We ran r2SCAN+rVV10 on a surface Si atom (bonded to 3 N, and to Cl of the adsorbate; 0.2 Å below the adsorbate-free surface's top heavy atom) beside reacted AlMe2Cl (split into Al (on N), 2 × CH3 (on Si) and Cl (on Si)) on clean β-Si3N4(0001) surface (coverage = 0.67/nm2) (remark: the surface is metastable, as it has a lower form; other products may be lower) and found that its shortest Si–N bond is 1.71 Å, its longest Si–N bond length is 1.76 Å and its r(Si_surf–Cl_ads) is 2.06 Å.